First-principles data

- 3C-SiC:Al (F-43m, 0.926% of C sites, [Al] = 4.5×10²⁰ cm⁻³), periodic array of neutral dopants, at the undoped r2SCAN lattice, no spin-orbit coupling: TASK on r²SCAN geometries (remark: not checked against measurements) aluminum character of the conduction band edge 1.0 %, Ec(minority spin) − Ec(majority spin) 0.009 eV
- aluminum-doped 4H-SiC (P6_3mc) with [Al_C] = 7.6×10²⁰ cm⁻³ (1.56% of that sublattice), periodic array of neutral dopants, site beside 4 Si (hexagonal), at the undoped r2SCAN lattice, site symmetry 3m, no spin-orbit coupling: TASK on r²SCAN geometries (remark: not checked against measurements; another form is close in energy, and other methods may prefer it) aluminum character of the conduction band edge 1.6 %, Ec(minority spin) − Ec(majority spin) 0.014 eV